DFT results

- Ru (No. 194), randomly distributed substitutional S on Ru sites, 12.0 per 100 lattice sites: PBEsol (remark: many defects may have changed form on relaxing) typical nearest-neighbour S–S separation 3.08 angstrom, typical nearest-neighbor distance from S to Ru 2.32 angstrom, typical nearest-neighbour Ru–Ru separation 2.59 angstrom